Computed values

One N2 molecule in borosilicate glass with an atomic ratio B:Si = 4:15 (modeled as Si₃₀B₈O₇₂) (guest stationary in the most stable position of one cell, its centre 3.16 Å from the nearest atom of the empty glass, nearest guest–host pair N–O at 3.08 Å) was studied in r²SCAN+rVV10 (remark: the glass is a bond-switching model), where its net Bader charge on the molecule equals -0.01 e, its guest molecule bond length equals 1.112 Å, its largest single-atom displacement of the glass network equals 0.08 Å and its host strain energy equals 0.00 eV.
One H2 molecule in amorphous Y2O3 (at one cell's lowest site, centred 2.28 Å from the nearest atom of the undisturbed glass, closest contact H to O 2.05 Å, at rest) was studied in r²SCAN+rVV10 (remark: a learned potential made the glass; for the intact gas, which may also react with the glass), where its net Bader charge on the molecule equals -0.05 e, its guest molecule bond length equals 0.764 Å, its largest single-atom displacement of the glass network equals 0.16 Å and its host strain energy equals 0.06 eV.
One triplet O2 molecule in amorphous TiSi2O6 (at one cell's lowest site, centred 2.97 Å from the nearest atom of the undisturbed glass, closest contact O to O 2.94 Å, at rest) was studied in r²SCAN+rVV10 (remark: a learned potential made the glass; the search can miss sites where the gas takes an electron or reacts), where its net Bader charge on the molecule equals -0.01 e, its guest-to-free-molecule spin moment ratio equals 0.99, its guest molecule bond length equals 1.225 Å, its largest single-atom displacement of the glass network equals 0.04 Å and its host strain energy equals 0.00 eV.
Within r²SCAN+rVV10, one HF molecule in glassy SiO_x at x = 1.75 (Si₄₀O₇₀ structural model) (guest stationary in the most stable position of one cell, its centre 2.54 Å from the nearest atom of the empty glass, nearest guest–host pair H–O at 1.63 Å) (remark: the glass is a bond-switching model) is found to have a net Bader charge on the molecule of -0.04 e, a guest molecule bond length of 0.958 Å, a largest single-atom displacement of the glass network of 0.18 Å and a host strain energy of 0.10 eV.
One CO molecule in amorphous GeS2 (at one cell's bottleneck, centred 2.21 Å from the nearest atom of the undisturbed glass, closest contact C to S 2.79 Å, at the transition state) was studied in r²SCAN+rVV10 (remark: a learned potential made the glass), where its net Bader charge on the molecule equals -0.06 e, its guest molecule bond length equals 1.140 Å, its largest single-atom displacement of the glass network equals 1.08 Å and its host strain energy equals 0.42 eV.
Within r²SCAN+rVV10, one H2 molecule in a-Hf₂Si₂O₅N₂ (guest stationary in the most stable position of one cell, its centre 2.59 Å from the nearest atom of the empty glass, nearest guest–host pair H–Hf at 2.58 Å) (remark: a learned potential made the glass) is found to have a net Bader charge on the molecule of 0.00 e, a guest molecule bond length of 0.758 Å, a largest single-atom displacement of the glass network of 0.05 Å and a host strain energy of 0.01 eV.
One NH3 molecule in a-GeO₂ (saddle-point configuration at one amorphous cell's bottleneck, nearest atom 2.81 Å from the bottleneck center in the gas-free matrix, minimum penetrant–matrix distance H–O 2.24 Å) was studied in r²SCAN+rVV10 (remark: a learned potential made the glass; one of the path's saddles is unconfirmed, so the barrier may be too low; a lower path may be missing), where its net Bader charge on the molecule equals 0.02 e, its maximum intramolecular bond length d_max equals 1.021 Å, its largest single-atom displacement of the glass network equals 0.24 Å and its host strain energy equals 0.06 eV.
One H2O molecule in a-GeSe (guest stationary in the most stable position of one cell, its centre 2.63 Å from the nearest atom of the empty glass, nearest guest–host pair H–Se at 2.17 Å) was studied in r²SCAN+rVV10 (remark: a learned potential made the glass), where its net Bader charge on the molecule equals -0.05 e, its maximum intramolecular bond length d_max equals 0.998 Å, its largest single-atom displacement of the glass network equals 0.36 Å and its host strain energy equals 0.41 eV.
Within r²SCAN+rVV10, one H2 molecule in amorphous Y2Si2O7 (at one cell's bottleneck, in a ring of 3 Y and 3 O atoms, centred 1.86 Å from the nearest atom of the undisturbed glass, closest contact H to O 1.86 Å, at the transition state) (remark: a learned potential made the glass; bonds of the glass change; a lower path may be missing) is found to have a net Bader charge on the molecule of -0.03 e, a guest molecule bond length of 0.750 Å, a largest single-atom displacement of the glass network of 1.02 Å and a host strain energy of 0.53 eV.
One H2 molecule in a-Zr₂Al₂O₇ (at one cell's bottleneck, in a ring of 3 Al, 1 Zr and 4 O atoms, centred 1.64 Å from the nearest atom of the undisturbed glass, closest contact H to O 1.76 Å, at the transition state) was studied in r²SCAN+rVV10 (remark: a learned potential made the glass; for the intact gas, which may also react with the glass; a lower path may be missing), where its net Bader charge on the molecule equals -0.06 e, its guest molecule bond length equals 0.759 Å, its largest single-atom displacement of the glass network equals 0.51 Å and its host strain energy equals 0.78 eV.